Al2 As1 In1 Sb2(010) (space group Imm2, no. 44), 12.9 Å film by PBEsol+SOC (remark: doubtful: it includes the strain energy of another functional's geometry) -> surface energy 0.62 J/m²
As4 In5 P1(001) (space group I4/mmm, no. 139), 14.0 Å film by optPBE-vdW (remark: doubtful: it includes the strain energy of another functional's geometry) -> surface energy 0.43 J/m²
Hf1 Mo1 Zr1(100) (space group I4mm, no. 107), 8.4 Å film by r2SCAN+SOC -> surface energy 2.08 J/m²
In3 Sn1(100) (space group I4/mmm, no. 139), 7.0 Å film by MACE-MPA-0 (machine-learned potential) -> surface energy 0.33 J/m²
Ni1 Pd3(0001) (space group P63/mmc, no. 194), 4.4 Å film by EAM (force field) -> surface energy 1.52 J/m²
Ni3 Se4 Te2(110) (space group C2/m, no. 12), 10.8 Å film by MACE-MPA-0 (machine-learned potential) -> surface energy 0.58 J/m²
Al1 Mo3 V3(100) (space group P-1, no. 2), 10.2 Å film by HSE12 (remark: doubtful: it includes the strain energy of another functional's geometry) -> surface energy 2.93 J/m²
Cs2IrCl4Br2 (space group I4/mmm), (100) surface, 11.1 Å film by CHGNet 0.3.0 (machine-learned potential) -> surface energy 0.08 J/m²